First-principles data

CrO2 (Pbcn) | DFT-r2SCAN | formation energy -2.1 eV atom⁻¹ [expt.: CrO2 (P42/mnm): formation enthalpy = -598 kJ/mol (298 K)]
HgNb2O6 (Pbcn) | DFT-r2SCAN | formation energy -2.3 eV atom⁻¹
ReIr (P-3m1), no spin | DFT-r2SCAN | formation energy -0.1 eV atom⁻¹
RbTeO3 (I4mm) | DFT-r2SCAN | formation energy -1.3 eV atom⁻¹